Computed values

Compound; Case; Theory; Remark; Average a-axis polar displacement of titanium atoms [angstrom]; Mean polar displacement Δ_Ti along b [angstrom]; Polar displacement parallel to c averaged over titanium sites [angstrom]
BaTiO3 in the perovskite structure with 2 Ca and 2 Zr substituting for Ba and Ti, respectively, per 8 f.u.; one quasi-random cell, stress-free, space group Cm, pseudocubic axes a ≤ b ≤ c; DFT-PBEsol; "not checked against measurements; its symmetry isn't settled; includes local shifts around the defects"; 0.054; 0.054; 0.233
(Zn + Sb)-doped rutile TiO2 (16-f.u. cell, Ti sites substituted with 1 Zn and 2 Sb); lowest arrangement found, stress-free, space group P1, the ideal rutile cell's axes a ≤ b; r2SCAN+rVV10; "not checked against measurements; the rutile cell can't hold a distortion that may lower it; functionals disagree on whether it's polar; its symmetry isn't settled; undoped rutile TiO2 comes out much too soft; includes local shifts around the defects"; 0.026; 0.013; 0.002